We ran r2SCAN on an Er dopant on an Al site (ErAl) in magnesium aluminate spinel (remark: this charge state isn't settled) and found that its distance from the Er atom to its nearest neighbour, O (charge +1) is 2.10 Å and its displacement of the Er atom from the lattice site (charge +1) is 0.02 Å.
When an Er dopant on a La site (ErLa) in rhombohedral lanthanum aluminate [No. 167] is calculated with HSE06 (remark: this charge state isn't settled), the distance from the Er atom to its nearest neighbour, O (charge +2) is 2.31 Å, the displacement of the Er atom from the lattice site (charge +2) is 0.34 Å, the distance from the Er atom to its nearest neighbour, O (charge 0) is 2.36 Å and the displacement of the Er atom from the lattice site (charge 0) is 0.07 Å.